crystal, case, method, remark, result
clean TiN(100), "reaction CH3S* + H2 → MeSH + H* at a full inhibitor layer of methanethiol (bound by MeSH → CH3S* + ½ H2; 6.2 per nm²), A = 1.78 nm² per cell", r²SCAN+rVV10, this method missed its lab check on layers' densities and losses, "energy barrier with respect to the adsorbed state 0.97 eV; saddle-point energy relative to the isolated reactants 0.83 eV; reaction energy with the products still adsorbed, referenced to the separated reactants 0.54 eV; reaction energy from the separated reactants to the separated products 1.50 eV; reaction energy for desorption of the gaseous product 0.96 eV"
amorphous HfO2 with 6.7 OH per nm², "reaction Hf(NEtMe)4 → HfC12H32N4(H)* (in which the surface's O-H bond parts, with what it took from the surface in brackets; Hf(NEtMe)4 = tetrakis(ethylmethylamido)hafnium), 1.19 nm² cell", rev-vdW-DF2//r²SCAN+rVV10, r2SCAN+rVV10 missed its lab check on barriers; crowded by its periodic images; includes a rearrangement of the surface; one patch of a glass that a learned potential made, energy barrier with respect to the adsorbed state 0.57 eV
"β-Si3N4(0001) with 6.0 OH and 6.0 NH per nm², carrying the product of O-H* + RuCp2 → O-Ru(C5H5)* + CpH", "reaction Ru(C5H5)* + H2 → RuH(C5H5)* + H* (with that H on an atom that held the fragment), A = 1.50 nm² per cell", r²SCAN+rVV10, not checked against measurements; a higher saddle may lie on the way; an unconfirmed saddle; the slab has a lower form, energy barrier with respect to the adsorbed state 0.99 eV; saddle-point energy relative to the isolated reactants 0.42 eV
"methylated amorphous SiO2 (a model of SiOCH), with 2.8 Si-CH3 and 1.4 OH per nm²", "reaction C2H3O2* + NH3 → AcOH + NH2* at a full inhibitor layer of acetic acid (bound by AcOH + OH* → C2H3O2* + H2O; 0.7 per nm²), 1.45 nm² cell", HSE06-D3(BJ)//r²SCAN+rVV10, r2SCAN+rVV10 missed its lab check on layers' densities and losses; a higher saddle may lie on the way; one patch of a glass that a learned potential made; the slab may have a lower form, energy barrier with respect to the adsorbed state 0.68 eV; saddle-point energy relative to the isolated reactants 0.33 eV